Calculated properties

Crystal	Symmetry	Case	Functional	Cleavage energy [J/m2]
TaAsBr	R3m	sheet, 2 layers	PBE+D3(BJ)	0.65
TaMoS2Te2	Cm	sheet, 2 layers	PBE+D3(BJ)	0.62